Simulation summary

formula	method	ΔE of the hop [eV]
Si migration along the Si⁰–Si³⁺–O path at the Si(110)/SiO₂ interface (model H, entry 17, Si–Si bond length 2.34 Å, Si–O–Si bond angle 129°) under -3.0% strain	HSE06 (VASP, on relaxed structures, arrangements: 3)	-0.340